Simulation summary

1. (001)-oriented tetragonal Sc5IrIn4 surface [P4/mmm, #123], Sc-terminated, with Ir beneath and, on the other side, In-terminated, with Sc, In, Sc, In and Sc beneath: DFT (r2SCAN) surface energy averaged over both terminations 1.37 J/m2, azimuthally averaged mean surface stress (tensile > 0) -0.3 N/m